At the r2SCAN level, KSrBe2B2O6F [No. 176] (evaluated at temperature T = 300 K) shows a median group velocity of heat-carrying phonons along the direction of highest thermal conductivity of 2.3 km/s and a median relaxation time τ of the heat carriers in the direction of maximum thermal conductivity of 0.93 ps.